First-principles data

In$_{4}$SbP$_{3}$ (space group P-43m, No. 215); DFT (PBE); InSb–InP mixing energy (F-43m endmembers as reference) 42.95 meV atom⁻¹
In3Sb2P (space group I-4m2); PET-OMat-S (machine-learned potential) (remark: doubtful: the cell and its end members may not have kept one structure); InSb–InP mixing energy (F-43m endmembers as reference) 37.27 meV atom⁻¹